DFT results

| formula | symmetry | case | theory | remark | result |
|---|---|---|---|---|---|
| IrPt | #221 | - | PET-OMAD-S (machine-learned potential) | - | volume 14.8 Å3/atom |
| Yb2FeH6 | #225 | - | PET-OMat-S (machine-learned potential) | - | longitudinal sound velocity v_l (polycrystalline) 4.146 km s⁻¹; speed of sound (shear waves, polycrystal) 2.145 km s⁻¹; Debye temperature (elastic) 348.6 K |
| MgIn2SiN4 | #121 | - | PBEsol | - | theoretical lowest direct bandgap 1.435 eV |
| NpCuPO | P4/nmm | - | rMS-RPBEl | doubtful: it includes the strain energy of another functional's geometry | E_f -1.31 eV atom⁻¹ |
| orthorhombic cesium lead bromide | - | -1.6% uniaxial strain along [010] | r2SCAN | - | threshold energy for strong absorption (10 per micrometer) 4.204 eV; 589 nm reflectivity 12.51 %; refractive index at 589 nm 2.094; 589 nm extinction coefficient 0.000; refractive index at 193 nm 1.256; 193 nm extinction coefficient 1.489 |
| XeF4 | I4/m | at 4 GPa | HSE06+D3 | without LO-TO splitting | highest Γ-point phonon frequency 579 1/cm |
| Z phase (NbCrN) | - | - | PBEsol | - | N(E) within ~0.2 eV of E_F 0.379 states/eV per atom |
| AlIn3Ga4N6Sb2 | #6 | - | r2SCAN | - | N(E) within ~0.4 eV of E_F 0.169 states/eV per atom |